First-principles data

## one Ir atom on free-standing pristine monolayer GaSe, where it lands, in a periodic sheet of 64 atoms
HSE06+rVV10 on r2SCAN+rVV10 geometries results
E_HOMO − E_vac (atom side): -4.58 eV
lowest unoccupied eigenvalue aligned to the electrostatic vacuum potential on the atom's side: -3.73 eV

## one Rh atom on free-standing monolayer 1H-MoSe2 with a vacancy of one Mo and three of its Se neighbours (cut from the upper face), where it lands from above, in a periodic sheet of 77 atoms
r2SCAN+rVV10 results
E_HOMO − E_vac (atom side): -5.35 eV
lowest unoccupied eigenvalue aligned to the electrostatic vacuum potential on the atom's side: -4.85 eV